{"compound": "Ti₄MnAu₃", "space_group": "P4/mmm, #123", "method": "AM05", "electronic density of states near the Fermi level (within about 0.4 eV) [states/eV per atom]": 0.990, "maximum site-projected spin moment [μB]": 0.000}
{"compound": "SrCo₄O₈", "space_group": "R3̄m, #166", "system": "V_Co (q = 0) (site 2 of 2), periodic cell with 26 atoms", "method": "BEEF-vdW", "electronic density of states near the Fermi level (within about 0.4 eV) [states/eV per atom]": 0.667, "spin polarisation near the Fermi level [%]": -62.99, "cell spin magnetic moment [μB]": 7, "maximum site-projected spin moment [μB]": 0.707}
{"compound": "Sc3CoPd2", "space_group": "P4/mmm", "system": "Ni substituting for Co, 1 in 4", "method": "r²SCAN", "electronic density of states near the Fermi level (within about 0.4 eV) [states/eV per atom]": 0.581, "spin polarisation near the Fermi level [%]": 2.73, "maximum site-projected spin moment [μB]": 1.451}
{"compound": "PtCuAl6", "space_group": "P4/mmm", "system": "Ga substituting for Al (site 1 of 3), 1 in 24", "method": "GGA-PBEsol", "electronic density of states near the Fermi level (within about 0.4 eV) [states/eV per atom]": 0.359}